{"compound": "Zr2Fe2Al", "space_group": "Immm", "system": "uniaxial strain ∥ [100]: +1.5%", "method": "SevenNet-l3i5 (machine-learned potential)", "minimum optical phonon frequency ω_min at the Γ point (imaginary modes negative) [cm⁻¹]": 131.6}
{"compound": "TiAg2", "space_group": "P6/mmm", "method": "optB88-vdW", "volume per atom [Å³ per atom]": 17.1}
{"compound": "B3 ZnO", "system": "under biaxial strain of +1.6% in the (110) plane, other dimensions fixed", "method": "r²SCAN0", "theoretical E_gap [eV]": 3.27, "expt.": "unstrained ZnO (zinc blende, F-43m): band gap 3.27 eV"}
{"compound": "N2S3O2", "space_group": "C2/c", "method": "PET-OMat-S+D3(BJ) (machine-learned potential)", "remark": "doubtful: it relaxed to a cell whose proportions differ from the given one's by over 8%", "volume per atom [Å³ per atom]": 16.8}
{"compound": "CaAuSb", "space_group": "P63mc", "system": "uniaxial strain ∥ [1-100]: +1.2%", "method": "GAM", "remark": "doubtful: this method may have relaxed the cell to another structure than the given one", "electronic density of states near the Fermi level (within about 0.2 eV) [states/eV per atom]": 0.109, "E_strain [meV/atom]": 0.587, "longitudinal stress in uniaxial tension (+) or compression (−) [GPa]": 0.682}
{"compound": "L10 VPt", "method": "hybrid DFT (HSE06)", "minimum optical phonon frequency ω_min at the Γ point (imaginary modes negative) [cm⁻¹]": 175.5}
{"compound": "Ca2VNi2", "space_group": "C2/m", "method": "PET-OMat-S (machine-learned potential)", "modulus of rigidity (Hill average) [GPa]": 27.70, "VRH Young's modulus [GPa]": 71.37, "highest Gamma-point phonon wavenumber of the calculated cell [cm⁻¹]": 247.0, "isotropic Poisson ratio (VRH)": 0.288, "longitudinal sound velocity v_l (polycrystalline) [km/s]": 4.723, "polycrystalline shear wave velocity [km/s]": 2.576}
{"compound": "Ca3AlGa2Si2NbO14", "space_group": "C2", "system": "uniaxial strain ∥ [100]: +0.5%", "method": "DFT (r2SCAN)", "remark": "without LO-TO splitting", "highest optical phonon frequency at Γ [cm⁻¹]": 998}
{"compound": "Sc2HfO2", "space_group": "Immm", "system": "lattice fixed to that of Sc2HfN2", "method": "DFT (PBEsol)", "electronic density of states near the Fermi level (within about 0.2 eV) [states/eV per atom]": 0.689}
{"compound": "LaTi2AlC", "space_group": "P4/mmm", "method": "PET-OMat-S (machine-learned potential)", "remark": "without LO-TO splitting", "highest optical phonon frequency at Γ [cm⁻¹]": 530}
{"compound": "Heusler TiFe2Sn", "method": "DFT (PBEsol)", "theoretical E_gap [eV]": 0.00}
{"compound": "Ag2TeCl6", "space_group": "R-3", "method": "r²SCAN+D3(BJ)", "remark": "without LO-TO splitting", "highest optical phonon frequency at Γ [cm⁻¹]": 277}
{"compound": "ZrTiZnIn", "space_group": "P4mm", "method": "DFT (PBEsol)", "B_0 [GPa]": 110}
{"compound": "IrAgTe4", "space_group": "P2/m", "system": "at 1 GPa", "method": "PET-OMAD-S (machine-learned potential)", "minimum optical phonon frequency ω_min at the Γ point (imaginary modes negative) [cm⁻¹]": 54.67}
{"compound": "ScZnRhO4", "space_group": "Imma", "method": "MACE-MPA-0 (machine-learned potential)", "volume per atom [Å³ per atom]": 11.8}
{"compound": "ordered CaZnSe0.5Te1.5", "space_group": "Cm", "method": "DFT (PBEsol)", "volume per atom [Å³ per atom]": 28.7}